First-principles data

formula  symmetry  theory  σ<sub>abs</sub>/V for a small spherical nanoparticle in water at λ = 400–700 nm [μm²/μm³]  σ<sub>abs</sub>/V for a small spherical nanoparticle in water at λ = 700–1350 nm [μm²/μm³]
MgIr<sub>2</sub>Ga<sub>2</sub>  P4/mbm  r²SCAN  16  7.2